Computed values

DD-PBE0 on HSE06 geometries predicts that a Be dopant on a Si site paired with a Sc dopant on a Si site in 4H-SiC (4H polytype, charge -2, spin 1/2, on the hexagonal site of Si and the quasi-cubic site of Si, about Cs symmetry, nucleus: Sc with 5 C at 2.10 to 2.79 Å, part of the defect, 2.11 Å from the atom with the most spin) (remark: transition-metal guests' couplings missed their lab check) has an a_iso(⁴⁵Sc) of 77.6 MHz and a (A∥ − a_iso)/2 for the ⁴⁵Sc nucleus of 31.3 MHz.
HSE06 hybrid DFT gives a Sc dopant on a Ga site paired with a N monovacancy in GaN (charge -1, spin 1, about Cs symmetry, nucleus: Sc with 3 N at 2.11 to 2.13 Å, part of the defect and with the most spin) (remark: transition-metal guests' couplings missed their lab check; the ground state is unsure; the orbital term is left out, and may be large) an a_iso(⁴⁵Sc) of 2.85 MHz and a (A∥ − a_iso)/2 for the ⁴⁵Sc nucleus of -5.62 MHz.